First-principles data

compound & symmetry & system & method & result \\
\hline
Cd2BiSbO6 & No. 4 & - & DFT-r2SCAN & shear modulus 45 GPa; Young's modulus 120 GPa \\
WMnYRbO6 & No. 4 & - & r2SCAN+U+rVV10 & largest atomic moment 4.02 μB; magnetisation 0.00 T; lead of parallel spins over the best other order -5 meV per magnetic atom \\
Bi4MgO9 (bismuth magnesium oxide) & No. 13 & (010) facet & DFT-r2SCAN & surface energy 0.49 J/m2 \\
Ti4Zr12MgBa15O48 & No. 8 & - & r2SCANh & formation energy -3.53 eV/atom \\
LaRh2Al3 & Cmcm & (100) surface & RPA, on RPBE's structures & adsorption energy of CO in the RPA -2.30 eV \\
NiRu3 & Fm-3m & - & DFT-r2SCAN & largest atomic moment 1.14 μB; magnetisation 0.62 T; size of the spin polarisation at Fermi level 4 %; lead of parallel spins over the best other order 36 meV per magnetic atom \\
KTe2F9 & No. 2 & (-111) facet & r2SCAN+rVV10 & surface energy 0.27 J/m2 \\
Li2ZrS3 (lithium zirconium sulfide) & No. 12 & - & r2SCAN+rVV10 & density-of-states mass of the electrons 0.69 mₑ; density-of-states mass of the holes 2.97 mₑ; electrons' least distance to the next band, among the states near their edge 0.55 eV; electron mass in the lightest direction 0.43 mₑ; electron mass in the heaviest direction 1.53 mₑ; distance from the electrons' edge to the other spin's 0.00 eV \\